Simulation summary

Crystal & System & Theory & Remark & d_C-H [Å] & Shortest C–O bond length [Å] & C-O bond length (max) [Å] & Height h above the top non-H atom of the adsorbate-free slab [Å] \\
\hline
α-cristobalite SiO2(101) with 4.9 single silanols per nm² & C atom (in CHCl2HfO2; bonded to H and 2 O) of the adsorbed product of the step O-HfCl3* + HCOOH → O-HfCl2(O2CH)* + HCl (earlier: HfCl4 binds at O-H and loses Cl as HCl), coverage 0.61 per nm² & r²SCAN+rVV10 & the product may have lower forms & 1.10 & 1.25 & 1.28 & 2.1 \\